Simulation summary

Sc5AlN6 (P4/mmm) by DFT (PBE) (remark: doubtful: it includes the strain energy of another functional's geometry) => ΔH_f -1.73 eV/atom
GdMnGe2 (Immm) by PBE+U => ΔH_f -0.47 eV/atom
In2Ga2N3As (Pm) by SCAN => ΔH_f -0.19 eV/atom
Sr2MnVO6 (P4/mmm) by DFT (PBEsol) => ΔH_f -2.63 eV/atom